First-principles data

crystal, symmetry, measured, functional, remark, E_form [eV per atom]
Sn7Ge3Si2, "P3m1, trigonal", -, rVV10, doubtful: it includes the strain energy of another functional's geometry, 0.11
copper zinc hafnium sulfide Cu2ZnHfS4, "I-42m, tetragonal", -, LDA, doubtful: it includes the strain energy of another functional's geometry, -0.87
AlB2-type HfB2, P6/mmm, formation enthalpy -80 kcal/mol (298 K), rMS-RPBEl, -, -1.04
ordered Sn0.5Ge0.5As, "I-42d, tetragonal", -, optB86b-vdW, doubtful: it includes the strain energy of another functional's geometry, 0.14
Mg2Zn4SSe2Te3, "Pm, monoclinic", -, GGA-PBEsol, -, -0.68
VPdGe, P-62m, -, r²SCAN, not the ground state, -0.37
NaGeCl3, "R3c, rhombohedral", -, LDA, doubtful: it includes the strain energy of another functional's geometry, -1.32
strontium gold copper silicide SrAuCuSi2, "I-4m2, tetragonal", -, PET-OMAD-S (machine-learned potential), -, -0.48
BaLaSi2Ge2, "P-3m1, trigonal", -, PET-OMat-S (machine-learned potential), -, -0.51
Au4Ag3, I4/mmm, -, vdW-DF3-opt2, doubtful: it includes the strain energy of another functional's geometry, -0.04
tin silicide Sn2Si, "Imma, orthorhombic", -, r2SCAN-L, doubtful: it includes the strain energy of another functional's geometry, 0.13
YCu2GeP, "I4mm, tetragonal", -, LAK, doubtful: it includes the strain energy of another functional's geometry, -0.53
VMo5Ge2, P-4m2, -, r²SCAN, -, -0.23
aluminum tin oxide Al4SnO8, "C2/m, monoclinic", -, SevenNet-l3i5 (machine-learned potential), -, -2.68
BaMn2As2O, P4/mmm, -, GGA-PBEsol, -, -0.93
beryllium magnesium zinc telluride BeMg2Zn2Te5, "R3m, rhombohedral", -, PET-OMat-S (machine-learned potential), -, -0.58